With r2SCAN with HSE06 band edges, we obtain for a silver dopant on a niobium site in ferroelectric LiNbO3 (remark: such peaks were too low in GaN) a free-to-bound emission peak (radiative hole capture, initial q = -3) of 1.84 eV. Calculations on O-substituted Si (Fd-3m, dopant site fraction 3.12%, dopant density 1.5×10²¹ cm⁻³) (periodic array of neutral dopants, at the undoped r2SCAN lattice, site symmetry mm2, no spin-orbit coupling) with r2SCAN (remark: not checked against measurements; the host is distorted throughout the cell) yield an Ev(doped) − Ev(undoped) for the lowest sublevel of the split edge of -0.320 eV, a spectral weight w of the lowest-lying state split from the VB edge of 41 %, a dopant-induced energy shift of the second-lowest-lying state split from the valence-band edge of 0.123 eV, a Bloch spectral weight of the second level of the split VBM in order of increasing energy of 28 %, a ΔE on doping of the third-lowest level into which the VB edge splits of 0.964 eV and a spectral weight of the third-lowest VBM-derived level of 14 %. With r2SCAN+rVV10//rev-vdW-DF2, we obtain for the reaction Ir(acac)(CO)2* → Ir(CH3C(O)CHC(CH2)O)(CO)2* + H* on Ir(100) (acac: acetylacetonate) (remark: this method puts whole depositions too far uphill) a reaction energy for separately adsorbed reactants and products of -1.06 eV. Calculations on a Hf atom (bonded to 5 O at 1.94 to 2.12 Å; 3.2 Å from the defect's centre; 1.4 Å into the amorphous HfO2 from the interface) at an O vacancy with added 2 H (charge +4; 0.3 Å into the amorphous HfO2 from the interface) in a stack of amorphous HfO2 on an amorphous SiO2 substrate with PBEsol ΔSCF on HSE06 geometries (remark: atoms' shifts narrowly missed their lab check; one small model of the interface; includes a wider rearrangement of the stack; an unsure alignment; the passivant doesn't stay bonded at the defect; the frozen core made Hf's shifts 21% too large in test molecules) yield a Hf 4f chemical shift relative to the same atom in the absence of the defect of 1.32 eV, an initial-state contribution to the Hf 4f core-level shift relative to the same atom without the defect of 1.40 eV and a final-state (screening) contribution to the Hf 4f binding energy shift relative to the same atom in the defect-free structure of -0.08 eV. With LAK on r2SCAN geometries, we obtain for an In atom (bonded to 6 O; 3.78 Å from the defect) at interstitial H (charge -1; as a hydroxyl; nearest metals In at 2.6 Å, In at 2.8 Å, In at 2.8 Å, In at 2.8 Å and In at 3.2 Å) in indium zinc oxide (amorphous, 2 In per 1 Zn) (remark: such values missed their lab check, which had only other elements; a learned potential made the glass; it may ionize in a larger cell; metals trap two of the electrons, and in HSE06 such forms are almost never as stable as charge +1; includes a lasting rearrangement of the glass) a QCC C_Q for In-115 of 150 MHz. Calculations on a C atom (bonded to 2 F and C, and to O of the surface) of intact adsorbed hexafluorobutadiene on clean m-ZrO2(-111) (coverage 0.75 per nm²) with PBEsol ΔSCF on r2SCAN+rVV10 geometries (remark: its lab check passed, but had no case like this; at best metastable, as a reacted form is lower) yield an EB(C 1s) (adsorbate-free surface E_vac = 0, calibrated to one experimental line) of 295.68 eV. With r2SCAN+rVV10//rev-vdW-DF2, we obtain for the reaction Al(CH3CH(CH2)CH3)2(Me-amd)* → Al(CH3CH(CH2)CH3)(Me-amd)* + CH3CH(CH2)CH3* on Al-terminated Ni2Al3(10-11) (Me-amd: N,N'-dimethylacetamidinate) (remark: the same calculation in rev-vdW-DF2 missed its lab check; the barrier may be too low, as DFT didn't follow the whole path) an activation energy (Ea) relative to the adsorbed reactant state of 0.41 eV and an apparent activation energy relative to the gas-phase reactant of -2.08 eV. Calculations on an ordered monolayer of the alcohol C10H5F17O (R-OH → RO* + H*, R = 1H,1H,2H,2H-perfluorodecyl, H* on a surface anion) on bare tetragonal SrTiO3(001), SrO-ended (2.2 molecules per nm², 2 per cell) with rev-vdW-DF2 (remark: this kind of calculation missed its lab check) yield a monolayer thickness d between the uppermost atoms of the uncoated substrate and of the molecules, neglecting H of 10.1 Å. Calculations on the etch step COF2(g) → CO (on 1 C) + 2 F (each on 1 Si) (COF2 breaking its C-F bond) on bare 4H-SiC(11-20) (1.07 nm² cell) with rev-vdW-DF2//r2SCAN+rVV10 (remark: not checked against measurements) yield a ΔE_ads before reaction (negative if bound) of -0.30 eV and an energy of reaction, separated reactants to product of -4.73 eV. With PBEsol ΔSCF on r2SCAN+rVV10 geometries, we obtain for a Cl atom (bonded to 2 In of the surface) of reacted TiCl4 (split into Cl3Ti (on In and O) and Cl (on In)) on (111)-oriented bixbyite In2O3 with a bare surface (coverage 0.56 per nm²) (remark: its lab check passed, but had no case like this; other products may be lower) an EB(Cl 2p3/2) (adsorbate-free surface E_vac = 0, calibrated to one experimental line) of 203.57 eV. With r2SCAN+rVV10//rev-vdW-DF2, we obtain for the reaction HCOOH* → CHOH* + O* on Ru(10-15) precovered with 8.9 CO per nm² (1.35 nm² cell) (remark: the same calculation in rev-vdW-DF2 missed its lab check on clean surfaces' barriers; the barrier may be too high, as the path starts above the reactants' lowest state; the layer rearranges into a higher form than its reference, and a lower one may exist; the search may have missed a lower arrangement of the layer) an apparent activation energy relative to the gas-phase reactant of 0.01 eV and a ΔEa,app (covered − clean), with gas-phase reference states of 0.74 eV. With ωB97M-V/SMD//B3LYP-D4 with no outer waters, we obtain for aqueous [Ag(C2H7NO)2]⁺ (distorted T-shaped, singlet, ligand bound by 1 alcohol OH and 2 amine N, protonated at alcohol O and coordinated alcohol O; ligand, in any protonation state: ethanolamine) a HOMO energy level (E_HOMO) of -9.391 eV, an E_LUMO (possibly a diffuse state) of 0.866 eV, an implicit solvation energy of -251.5 kJ/mol and an electric dipole moment with respect to the center of mass of 6.20 D.